DFT results

r2SCAN+rVV10 predicts that YZnAsO (P4/nmm, No. 129) has a mass density of 5.99 g/cc, an energy above the convex hull of competing phases of -39 meV atom⁻¹ and an energy of cohesion of 5.04 eV atom⁻¹.
r²SCAN gives CoSn (P6/mmm) a mass density of 8.62 g/cc, an energy of cohesion of 3.94 eV atom⁻¹ and a density of states at the Fermi energy of 0.507 per eV per atom.
r2SCAN+U predicts that Ti23RuO48 (Cm) has a mass density of 3.79 g/cc and an energy above the convex hull of competing phases of 22 meV atom⁻¹.
r²SCAN gives ZrMnNi4 (F-43m, No. 216) a mass density of 8.24 g/cc, an energy above the convex hull of competing phases of -6 meV atom⁻¹, an energy of cohesion of 4.97 eV atom⁻¹ and a density of states at the Fermi energy of 0.62 per eV per atom.